Simulation summary

compound	system	theory	remark	defect formation energy at the lowest-energy site, q = +2 [eV]
V_O in amorphous In-Ga-Zn-O (In:Ga:Zn = 1:3:6 at. ratio)	number of atoms: 154, sample index: 2, Fermi level: CBM, reference: ½O2	DD-PBE0	a learned potential made the glass; not checked against measurements; corrected for the glass's own relaxation	3.16